When tetragonal Rb<sub>2</sub>Mg<sub>2</sub>SbBi (P4mm) is calculated with DFT-PBEsol, the incompressibility is 21 GPa.
We ran PBEsol+U on monoclinic Cu<sub>2</sub>NiSnO<sub>4</sub> (P2/m) and found that its maximum spin magnetic moment on a single atom is 1.782 μB.